Compound	Symmetry	Functional	Electron effective mass along a [m_e]
CsYbCoO3	Cmcm	r²SCAN+U	30